[PET-OMat-S (machine-learned potential)] In7GaAs4P4 [Pm]: shear modulus (Hill average) = 29.22 GPa, Young's modulus (Hill average) = 74.18 GPa, Poisson's ratio (Hill average) = 0.269, Vickers hardness (empirical estimate) = 4.412 GPa, longitudinal speed of sound in a polycrystal = 4.330 km/s, transverse speed of sound in a polycrystal = 2.433 km/s
[DFT (r2SCAN)] HgCdZnSe3 [Imm2]: shear modulus (Hill average) = 17.90 GPa, Young's modulus (Hill average) = 48.47 GPa, Poisson's ratio (Hill average) = 0.354, longitudinal speed of sound in a polycrystal = 3.535 km/s, transverse speed of sound in a polycrystal = 1.681 km/s
[DFT-PBEsol] CdO7Si2Ti [C2] (remark: doubtful): mean electron effective mass = 1.89 m_e
[DFT (r2SCAN)] In3N4Y [Pm-3m] (remark: doubtful: the gap is so narrow that the bands may be crossed or inverted): calculated smallest direct gap = 0.278 eV
[HISS] Al4Co3Cu [P3m1], in the Co3CuIn4 lattice (remark: doubtful: a control may not isolate what it is meant to, or may not be quite as described): density of states within about 0.2 eV of the Fermi level = 0.367 states/eV per atom, spin polarisation near the Fermi level = -1.97 %, largest spin moment on one atom = 2.291 μB
[DFT (r2SCAN)] Ge8S3Se4Te [P4/mmm]: lattice constant a = 3.961 Å, lattice constant c = 22.31 Å, density = 5.315 g/cm³, mean distance to the nearest neighbour = 2.709 Å
[AM05] Ge6SiSn5 [P3m1], (0001)-plane biaxial strain: -1%: density of states within about 0.4 eV of the Fermi level = 0.092 states/eV per atom, energy relative to the unstrained cell = 2.201 meV/atom, mean in-plane stress, positive in tension = -1.280 GPa
[r2SCAN+D3(BJ)] C18H8O4 [P21/c]: volume = 9.9 Å³/atom